Computed values

cubic Cu in Fm-3m, cubic, [111] compression with full transverse and shear relaxation by r2SCAN (remark: past the first instability in r2SCAN) => minimum Cu–Cu distance at maximum stress among atoms that are neighbors in the unstrained crystal 2.35 Å, largest separation of initially neighboring copper atoms at the highest stress reached 2.75 Å